DFT results

Compound & Space group & Case & Functional & Result \\
\hline
Ce2AuP2O & P-1 & evaluated at temperature T = 600 K & r²SCAN & phonon thermal conductivity 1.4 W/mK; κ_L (isotopically pure) 1.4 W/mK; phonon thermal conductivity κ_ph in grains of size 100 nm 1.1 W/mK; lattice thermal diffusivity 0.72 mm²/s; constant-volume volumetric heat capacity ρc_v 1.98 MJ/(m³ K); heat-capacity-weighted anharmonic phonon linewidth as a percentage of frequency 4.6 \\
CdZnTe2 & P-4m2 & Cd 3d5/2 core level & HSE & BE relative to the VBM 402.24 eV \\